| Crystal | Space group | Case | Method | Remark | Result |
|---|---|---|---|---|---|
| Pca2₁ Hf0.5Zr0.5O2 with 6.25% Ce on the cation sites | - | Hf15Zr15Ce2O64 SQS (one configuration), (001) film strained biaxially by -3%, collective polarization reversal with role reversal of polar and spacer layers | DFT (LDA) | not checked against measurements | switching barrier 39.1 meV per formula unit; energy of the reversed state relative to the start, with the dopants left in place -0.7 meV per formula unit; spontaneous polarization (half the charge switched along c) 61.0 μC/cm² |
| an interstitial O2 molecule in amorphous In-Ga-Zn oxide (In:Ga:Zn = 4:1:1) | - | Fermi level at the conduction band minimum, against O2 gas | HISS | a learned potential made the glass; not checked against measurements, and a related check on crystals missed; without dispersion | standard deviation over sites beside voids of the formation energy (charge 0) 0.31 eV; standard deviation over sites beside voids of the formation energy (charge -1) 0.36 eV; standard deviation over sites beside voids of the formation energy (charge -2) 0.35 eV |
| a-Al2O3 (7.2 OH/nm²) | - | reaction O-H* + MoO2Cl2 → O-MoO2Cl* + HCl at a full inhibitor layer of (diethylamino)trimethylsilane (bound by SiMe3(NEt2) + H* → SiC3H9* + C4H11N; 2.7 per nm²), surface cell area 1.11 nm², p = 10 Pa | transition-state theory on ωB97M-V//r2SCAN+rVV10 | not checked against measurements; one patch of a glass that a learned potential made; the slab has a lower form; with estimated vibrations | log10 of the net rate per site in s⁻¹, ignoring competing reactions (250 °C) -2.5; log10 of the net rate per site in s⁻¹, ignoring competing reactions (400 °C) -2.2; log10 of the net rate per site in s⁻¹, ignoring competing reactions (550 °C) -2.0 |
| antiparallel bilayer of GaSe in AbbA CbbC stacking | - | stacking notation starts at the bottom, capitals mark anions | HSE06 on r2SCAN+rVV10 geometries | not checked against measurements | computed band gap 2.45 eV |
| an O vacancy near the interface of amorphous HfO2 on amorphous InGaZnO4 | - | 4.3 Å into the amorphous HfO2 from interface 1, at a site bonded to 3 Hf | HISS | one site in one model; shallow levels aren't counted; a nearby site is lower; a lower state of another sort isn't counted; includes a wider rearrangement of the stack; a lower structure may be missing | stable charge across the gap of amorphous InGaZnO4 2 e |
| the reaction Ni(cyclo[CCHCHCHCH])(CH2CHCH2)* → Ni(CH2CHCH2)* + cyclo[CCHCHCHCH]* on Ni/Si-terminated NiSi(111) | - | - | rev-vdW-DF2 | this method missed its lab check; the barrier may be far too high, as the path may not begin at the reactant's lowest pose; DFT didn't follow the whole path | activation barrier from the adsorbed reactant 0.44 eV |
| bare, unpassivated (110) RuAl | - | N atom (bonded to 2 H and N, and to Ru of the surface; one of 2 alike) of intact adsorbed N2H4, areal coverage of 1.00 per square nanometer | PBEsol ΔSCF on r2SCAN+rVV10 geometries | its lab check passed, but had no case like this | core-level N 1s binding energy (from the Fermi level, calibrated to one measured line) 401.19 eV |
| AlN(0001) (top-layer Al sites: 75% Al-OH, 25% Al-H2O) | - | etch step *Al + *OH + HF(g) + H2O(g) → *Al-F + H2O(g) + H2O(g) (HF turning OH into H2O, with H2O as the proton's relay), cell area 1.00 nm² | transition-state theory on RPBE//r2SCAN+rVV10 | not checked against measurements; a lower path may exist; other bonds change too; the polar slab has an unscreened field; the products lie above the transition state; the surface is metastable, as it has a lower form | log10 of the rate constant of crossing the barrier in s⁻¹ (from an intermediate, 25 °C) -2.5; log10 of the rate constant of crossing the barrier in s⁻¹ (from an intermediate, 250 °C) 4.3; log10 of the rate constant of crossing the barrier in s⁻¹ (from an intermediate, 600 °C) 8.0 |
| an O vacancy holding two H in amorphous In-Ga-Zn oxide (In:Ga:Zn = 1:3:6) | - | - | DD-PBE0 | a learned potential made the glass; not checked against measurements | standard deviation over sites of the lowest single-hop barrier (charge 0, from two H on metals to one H on metal and a hydroxyl) 0.43 eV; standard deviation over sites of the lowest single-hop barrier (charge 0, H moves among the metals) 0.31 eV |
| bixbyite In2O3 | Ia-3 | N on O's site, charge +3, 2 unpaired electrons, N relaxed off the site, no free-carrier scattering, 1e20 defects/cm³ | HSE06 (partly with r2SCAN force constants) + T-matrix and Boltzmann transport | the same calculation in r2SCAN missed its lab check on dopants that give free carriers; the defect's scattering is probably a little low; leaves out scattering by the defect's spin or reorientation; rough, as an atom is too loosely held to be harmonic | lattice thermal conductivity at 200 K 11.6 W/(m K); lattice thermal conductivity at 400 K 6.65 W/(m K); lattice thermal conductivity at 600 K 4.95 W/(m K) |
| Al(Me-amd)(CH3) adsorbed on Al-terminated θ-CuAl2(001) precovered with 8.2 N per nm² | - | 1.46 nm² cell, Me-amd: N,N'-dimethylacetamidinate | optB88-vdW//rev-vdW-DF2 | the same calculation in rev-vdW-DF2 missed its lab check on clean surfaces; the surface itself rearranges; the search may have missed a lower arrangement of the layer; may include a further rebuilding of the surface; it binds differently on the clean surface | change in adsorption energy from the clean surface (positive if weaker) -0.85 eV |
| aqueous reaction in which H2O2 oxidizes the germanium cluster model GeH(GeH3)2-H at its Ge–H bond | - | 1 further explicit water, etchant at 1 mol/L, one-step oxidation | ωB97M-V/SMD//B3LYP-D4 | this method missed its lab check | electronic energy of the reactant complex relative to the separated reactants -21.5 kJ/mol; electronic energy of the product complex relative to the separated reactants -387.7 kJ/mol |
| bond scission in Ti(CH3)Cl2* giving TiCl2* and CH3* on C49-TiSi2(021) terminated by Si atoms (lattice constants a < c < b) | - | - | harmonic transition-state theory on rev-vdW-DF2 | this method missed its lab check on barriers | log10 of the backward rate constant in s⁻¹ (300 °C, per site at unit coverages) 4.3 |
| a-InGaZnO4 | - | In atom (bonded to 6 O; 3.52 Å from the defect) at an O vacancy (charge +2; the missing O was bonded to 2 In, 1 Ga and 1 Zn; nearest metals Ga at 2.2 Å, Zn at 2.4 Å, In at 2.4 Å, In at 3.0 Å and Zn at 3.4 Å) | DFT-r2SCAN | such values missed their lab check, which had only other elements; a learned potential made the glass | quadrupole coupling C_Q of ¹¹⁵In -147 MHz; field-gradient asymmetry η 0.56 |
| monoclinic HfO2(-111) hydroxylated to 2.3 bridged and 2.3 terminal OH groups/nm² | - | surface O atom (bonded to Hf, and to Hf of the adsorbate; accepting an H bond from O; 0.2 Å above the adsorbate-free surface's top heavy atom) beside the adsorbed product of the step (O)2Hf(NMe2)2* + H2O → (O)2Hf(NMe2)(OH)* + HNMe2 (earlier: Hf(NMe2)4 binds at O-H and loses NMe2 as HNMe2, then the grafted group loses NMe2 as HNMe2 to another O-H), areal coverage of 0.76 per square nanometer | r2SCAN on r2SCAN+rVV10 geometries | the product may have lower forms | Bader charge of O (ground state) -1.26 e; Bader charge of O (with the core hole, counting its charge) -0.75 e |
| wurtzite AlN with Sr on 12.5% of the cation sites and Sn on 12.5% of the cation sites | - | stress-free, one quasi-random Al36Sr6Sn6N48 cell | DFT-HSE06 | the same calculation in r2SCAN+rVV10 missed its lab check | optical permittivity perpendicular to c 4.70; optical permittivity along c 4.81 |